r2SCAN+U gives CoF₆Na₂Ni (P2₁/c, No. 14) a magnitude of e²qQ/h at the Ni site of 0.614 MHz, a highest ν_NQR(Ni) of 0.326 MHz, a Vzz(Co) of 9.57 ×10²¹ V/m², an electric field gradient asymmetry η at the cobalt nucleus of 0.29, a magnitude of e²qQ/h at the Co site of 97.2 MHz and a highest ν_NQR(Co) of 20.6 MHz.

r2SCAN+rVV10 predicts that Ba2LaIn2Bi4 (C2/m) has a magnitude of e²qQ/h at the La site of 32.7 MHz, a highest ν_NQR(La) of 6.97 MHz, a Vzz(In) of -6.78 ×10²¹ V/m², an electric field gradient asymmetry η at the indium nucleus of 0.76, a magnitude of e²qQ/h at the In site of 127 MHz and a highest ν_NQR(In) of 20.1 MHz.

r2SCAN+rVV10 gives CdCl₅K₂Rb (Immm, No. 71) a magnitude of e²qQ/h at the K site of 2.01 MHz, a highest ν_NQR(K) of 1.01 MHz, a Vzz(Cd) of 1.10 ×10²¹ V/m² and an electric field gradient asymmetry η at the cadmium nucleus of 0.05.

r2SCAN+rVV10 predicts that BiCl₆KSn (P4₂nm, No. 102) has a magnitude of e²qQ/h at the Bi site of 62.2 MHz, a highest ν_NQR(Bi) of 10.3 MHz, a Vzz(Sn) of -2.33 ×10²¹ V/m² and an electric field gradient asymmetry η at the tin nucleus of 0.03.

r²SCAN predicts that AgCaMg (Pnma, No. 62) has a magnitude of e²qQ/h at the Mg site of 2.30 MHz, a highest ν_NQR(Mg) of 0.689 MHz, a Vzz(Ag) of 5.18 ×10²¹ V/m² and an electric field gradient asymmetry η at the silver nucleus of 0.92.

r²SCAN gives AsBiSc₂Zr₂ (I4mm, No. 107) a magnitude of e²qQ/h at the Bi site of 83.2 MHz, a highest ν_NQR(Bi) of 13.9 MHz, a Vzz(As) of -2.91 ×10²¹ V/m², an electric field gradient asymmetry η at the arsenic nucleus of 0.00, a magnitude of e²qQ/h at the As site of 21.9 MHz and a highest ν_NQR(As) of 10.9 MHz.

r2SCAN+rVV10 predicts that AsCl₃F₆HOP (Pnma, No. 62) has a magnitude of e²qQ/h at the As site of 23.6 MHz, a highest ν_NQR(As) of 11.8 MHz, a Vzz(P) of -2.94 ×10²¹ V/m², an electric field gradient asymmetry η at the phosphorus nucleus of 0.32, a Vzz(O) of 12.4 ×10²¹ V/m² and an electric field gradient asymmetry η at the oxygen nucleus of 0.64.

r²SCAN gives FeGe₂NiY (I4̄m2, No. 119) a magnitude of e²qQ/h at the Ni site of 3.12 MHz, a highest ν_NQR(Ni) of 1.57 MHz, a Vzz(Ge) of 8.46 ×10²¹ V/m², an electric field gradient asymmetry η at the germanium nucleus of 0.49, a magnitude of e²qQ/h at the Ge site of 40.1 MHz and a highest ν_NQR(Ge) of 6.55 MHz.

r2SCAN+rVV10 gives SrZn2Cl6 (C2/c) a magnitude of e²qQ/h at the Zn site of 14.1 MHz and a highest ν_NQR(Zn) of 4.13 MHz.

r2SCAN+rVV10 gives Ga4Sb3As (P-43m) a magnitude of e²qQ/h at the Sb site of 34.8 MHz, a highest ν_NQR(Sb) of 10.4 MHz and a Vzz(As) of 0.00 ×10²¹ V/m².

r²SCAN predicts that HfNbRhTi (P4mm, No. 99) has a magnitude of e²qQ/h at the Ti site of 0.995 MHz, a highest ν_NQR(Ti) of 0.213 MHz, a Vzz(Nb) of 7.81 ×10²¹ V/m², an electric field gradient asymmetry η at the niobium nucleus of 0.00, a magnitude of e²qQ/h at the Nb site of 60.4 MHz and a highest ν_NQR(Nb) of 10.1 MHz.

r²SCAN predicts that NbSiTi (P6̄2m, No. 189) has a magnitude of e²qQ/h at the Nb site of 22.9 MHz and a highest ν_NQR(Nb) of 3.60 MHz.

r2SCAN+rVV10 predicts that K₂Li₂PaTe₄ (C2/m, No. 12) has a magnitude of e²qQ/h at the Li site of 0.025 MHz and a highest ν_NQR(Li) of 0.014 MHz.

r²SCAN gives GaKO₇P₂ (P2₁/c, No. 14) a magnitude of e²qQ/h at the Ga site of 4.29 MHz and a highest ν_NQR(Ga) of 2.20 MHz.

r²SCAN predicts that GeLa₂Pt₃Si₄ (P4̄m2, No. 115) has a magnitude of e²qQ/h at the Ge site of 73.6 MHz and a highest ν_NQR(Ge) of 12.3 MHz.

r²SCAN predicts that CsFeH₆In (P312, No. 149) has a magnitude of e²qQ/h at the H site of 0.072 MHz and a highest ν_NQR(H) of 0.061 MHz.